First-principles data

1. O vacancy near the interface of monoclinic HfO2(001) on amorphous SiO2, 0.2 Å into the monoclinic HfO2 from interface 1, at a site bonded to 2 Hf + 1 Si: TASK (remark: one site in one model; the defect moves or rebonds away from this site; the same calculation in HSE06 missed its lab check) transition level above valence band of monoclinic HfO2 (+2/0) 4.63 eV